{"compound": "Ga7As3Sb4", "space_group": "Cm", "system": "neutral Sb-on-Ga antisite (site 4 of 7), 42-atom cell, from the pure elements", "method": "r2SCAN+D3(BJ)", "remark": "doubtful: it includes the strain energy of another functional's geometry", "formation energy E_f [eV]": 1.80}
{"compound": "Mg3Cd3S4Te2", "space_group": "P3m1", "system": "neutral V(Cd) center (next to 3 S and 1 Te), 48-atom cell, from the pure elements", "method": "GGA-PBEsol", "formation energy E_f [eV]": 2.49}